DFT results

The (11$\bar{2}$0) facet of wurtzite SnC (P6$_{3}$mc, #186) (H-terminated 8.9 Å slab) was studied in HSE06@PBE, where its calculated bandgap equals 3.04 eV.